Simulation summary

At the SCAN level, IrCoSi2 (space group Pmn21) (remark: doubtful: it includes the strain energy of another functional's geometry) shows a formation enthalpy of -0.60 eV/atom.

At the vdW-DF-cx level, TaNbVN3 (space group Amm2) (remark: doubtful: it includes the strain energy of another functional's geometry) shows a formation enthalpy of -1.55 eV/atom.

According to HSE06 hybrid DFT, orthorhombic lithium cyanide (space group Pnma, orthorhombic) has a computed lowest direct bandgap of 7.468 eV.

According to PET-OMat-S (machine-learned potential), LuNa2GaS4 (space group I-4) (remark: without LO-TO splitting) has a highest optical phonon frequency at Γ of 340 cm-1.